DFT results

single calcium adatom on a suspended pristine graphene membrane
functional: rev-vdW-DF2 on r2SCAN+rVV10 geometries
remark: the same calculation in r2SCAN+rVV10 missed its lab check; may not be converged
binding energy at the most stable site, relative to the free atom (positive = bound): 0.91 eV
transition-state energy relative to the isolated atom, for passage through the sheet: 9.87 eV

otherwise hydrogen-covered, 2×1-reconstructed (001) surface of silicon, reaction GeH3Cl(g) → GeH3* + Cl* (dissociative adsorption) at the two atoms of one dimer (bare Si and bare Si), computational cell spanning 2.36 nm^2
functional: HSE06-D3(BJ)//r2SCAN+rVV10 with a ωB97M-V cluster correction
remark: not checked against measurements
ΔE_ads of the pre-reaction complex (negative when bound): -0.66 eV
final-state energy referenced to the separated reactants: -2.93 eV